Formula, Space group, Method, Remark, Energy of mixing from FeCoPt6 and FeCoNi6 in the Fm-3m structure [meV/atom]
Fe-Co-Ni-Pt compound FeCoNi3Pt3, #12, MACE-MPA-0 (machine-learned potential), doubtful: the cell and its end members may not have kept one structure, -31.13